First-principles data

- TiNbO4 (Cmmm), (100) surface, 13.4 Å film: optB88-vdW calculated band gap 0.00 eV
- anatase-type ZrO2(110) surface, 5.6 Å film: HSE06@PBE calculated band gap 5.85 eV [experimental value: bulk ZrO2 (phase not stated): band gap = 5.8 eV (indirect)]
- Co4SiGe3 (R3), Zn substituting for Co (next to 6 Co, 6 Ge and 1 Si), under +1% of biaxial strain in the (0001) plane ({111} on the underlying cubic axes), 6.25% Zn: DFT-PBE (remark: doubtful: the moment doesn't fit the electron count, so bands are partly filled on this k-mesh) net spin moment of the cell 0.833 μB, largest spin moment on one atom 0.083 μB
- Mo, (111) film, about 10 Å thick: DFT (r2SCAN) density of states within about 0.2 eV of the Fermi level 0.697 states/eV per atom